Simulation summary

SrCd2YTe4 (space group Imma), Imma order with 46% unlike pairs / MACE-MPA-0 (machine-learned potential) / E_form: -0.9 eV atom⁻¹
PtPd5 (space group P-62m), constrained to the PtAg5 lattice / DFT (PBEsol) / theoretical energy band gap: 0.0 eV
Ca3HgO (space group Pm-3m), constrained to the Ca3ZnO lattice / PET-OMat-S (machine-learned potential) / speed of sound (longitudinal, polycrystalline): 4.267 km s⁻¹ / S-wave velocity of the polycrystalline material: 2.354 km s⁻¹ / ΘD (elastic): 275.6 K
SnTaVS6 (space group P-31c) / TM (remark: doubtful: it includes the strain energy of another functional's geometry) / energy difference ΔE with respect to the P312 ordered configuration: -1.675 meV per atom
TiCuB (space group P-3m1), +3% biaxial strain in the (0001) plane / DFT (r2SCAN) / strain-induced change in total energy: 19.28 meV per atom / mean biaxial stress (tension positive): 8.620 GPa
Cd4OS3 (space group Pmn21), uniaxial strain ∥ [100]: -1.5% / DFT (PBEsol) / hole effective mass (harmonic mean over directions): 0.256 m_e / strain-induced change in total energy: 0.801 meV per atom / uniaxial stress σ (positive in tension): -0.739 GPa
Sn2Te (space group Cmcm) / DFT (LDA) / D(E) averaged from about 0.2 eV below to about 0.2 eV above EF: 0.148 states/eV per atom
SrGe2I6 (space group C2/m), under biaxial strain of +1% in the (001) plane / DFT (r2SCAN) (remark: doubtful) / hole effective mass (harmonic mean over directions): 0.876 m_e
ScHgIn2 (space group P4/mmm) / vdW-DF / D(E) averaged from about 0.2 eV below to about 0.2 eV above EF: 0.385 states/eV per atom / mean Fermi speed: 7.349 10⁵ m/s
cesium hexafluoromanganate(IV) (space group P-3m1) / DFT (PBEsol) / onset energy of strong light absorption (abs. coeff. 10/μm): 4.085 eV / reflectivity at 589 nm: 8.116 % / index of refraction n for 589 nm light: 1.797 / extinction coefficient k at 589 nm: 0.000 / index of refraction n for 193 nm light: 0.779 / extinction coefficient k at 193 nm: 0.066
MgYCu2 (space group Fm-3m) / PET-OMat-S (machine-learned potential) / Voigt–Reuss–Hill shear modulus: 17.48 GPa / Hill Young's modulus EH: 48.29 GPa / c11: 91.59 GPa / c12: 55.84 GPa / c44: 17.22 GPa / Hill-averaged Poisson ratio: 0.381
TaFeNi2 (space group Amm2) / DFT (PBEsol) / E_form: -0.3 eV atom⁻¹